First-principles data

Calculations on a Ti monovacancy (V_Ti) in calcium scandium titanium oxide (CaSc2TiO6) (R3) with r2SCAN with HSE06 band edges yield an emission width at 300 K (electron capture at charge -3) of 0.63 eV.
Calculations on a Nb antisite on the Sb site (Nb_Sb) in stibiocolumbite (NbSbO4) with r2SCAN with HSE06 band edges (remark: further charges may be stable) yield an emission width at 300 K (hole capture at charge +1) of 0.56 eV.